Calculations on Hf2CN (P4/nmm, No. 129) with r²SCAN yield a ρ of 13.28 g/cm^3 and a mean nearest-neighbor separation of 2.249 Å. With HSE06, we obtain for Sr2AlNbO6 (Fm-3m, No. 225) ((001)-plane biaxial strain: -1.5%) a ρ of 5.640 g/cm^3, a mean nearest-neighbor separation of 2.064 Å, a shortest O nearest-neighbour distance of 1.875 Å, a longest O–X distance (X = first-shell neighbor) of 1.983 Å and a lattice strain perpendicular to the (001) planes of 1.205 %.